When the N$_2$H$_4$ adsorbate on Mo(111) is calculated with detailed balance with unit sticking on optB88-vdW//rev-vdW-DF2 (remark: the same calculation in rev-vdW-DF2 missed its lab check on binding energies), the log10 of the desorption rate constant in s⁻¹ (200 °C) is 2.0, the log10 of the desorption rate constant in s⁻¹ (300 °C) is 4.6 and the log10 of the desorption rate constant in s⁻¹ (400 °C) is 6.3.